Computed values

Calculations on a (0001)-oriented beta-Si$_3$N$_4$ surface (space group P6$_3$/m) (7.3-Å-thick slab) with GGA-PBEsol yield an IP of 5.7 eV.

Calculations on a (10-10)-oriented wurtzite AlAs surface (10.4-Å-thick slab) with HSE yield an IP of 5.8 eV. When AlAs (F-43m) is measured, the ionisation energy is 6 eV.

With DFT-LDA, we obtain for the (100) surface of Cd3S2Se (space group Imm2) (8.4 Å film) an IP of 6.1 eV.

Calculations on a two-dimensional crystal of ordered InI$_{0.625}$Cl$_{0.375}$ with GGA-PBE (remark: doubtful) yield an IP of 4.6 eV.

Calculations on a (110)-oriented Ca$_3$BN$_3$ surface (space group P4/mmm) (5.1-Å-thick slab) with GGA-PBE yield an IP of 2.9 eV.

With rSCAN, we obtain for a two-dimensional crystal of MoSeTe (space group P-3m1) (3-layer-thick film) (remark: doubtful) an IP of 4.4 eV.

Calculations on a (11-20)-oriented ordered Na$_{0.5}$K$_{0.5}$Cl surface (space group R-3m) (4.3-Å-thick slab) with revPBE yield an IP of 6.0 eV.

Calculations on a two-dimensional crystal of Tl$_3$As$_5$O$_9$ (space group P31m) (1-layer slab) with DFT-LDA (remark: doubtful) yield an IP of 7.5 eV.

Calculations on a two-dimensional crystal of Ti$_3$SSe$_5$ with GGA-PBEsol yield an IP of 6.2 eV.

Calculations on a sheet of CdNiCl4 (space group C2/m) (2 layers) with r²SCAN+rVV10 yield an IP of 7.8 eV.

With PBE0@PBE, we obtain for K4ZnAs2(11-20) surface (space group R-3m) (11.4 Å film) an IP of 3.6 eV.

Calculations on the (11-20) surface of AlBN2 (space group R3m) (8.5 Å film) with rSCAN yield an IP of 5.3 eV.

With GGA-PBEsol, we obtain for a (010)-oriented HfPbS$_3$ surface (space group Pnma) (3.8-Å-thick slab) an IP of 6.6 eV.

Calculations on a two-dimensional crystal of ZnMg$_2$Cl$_6$ with GGA-PBE yield an IP of 8.1 eV.

Calculations on a (010)-oriented Ag$_2$GeS$_3$ surface (space group Cmc2$_1$) (6.9-Å-thick slab) with GGA-PBEsol yield an IP of 5.7 eV.

Calculations on the (110) surface of cubic diamond (C) (H-terminated 7.5 Å slab) with DFT-LDA yield an IP of 3.5 eV.